{"compound": "WS2 (tungsten(IV) sulfide)", "space_group": "P63/mmc", "method": "PBE+D3(BJ)", "theoretical lowest direct band-gap energy E_dir [eV]": 1.830, "lab value": "smallest direct gap = 1.98 eV (300 K, A exciton transition energy, exciton binding not added)"}